| compound | symmetry | case | theory | remark | binding energy of interstitial Cl to the vacancy (positive if they attract, without zero-point energy) [eV] | binding energy of interstitial Cl to the vacancy (positive if they attract, with zero-point energy from r2SCAN) [eV] |
|---|---|---|---|---|---|---|
| WSi2 | I4/mmm, no. 139 | chlorine trapped by the silicon vacancy, Cl next to 5 W and 5 Si | r2SCAN+rVV10 on rescaled r2SCAN geometries | not checked against measurements | 6.81 | 6.84 |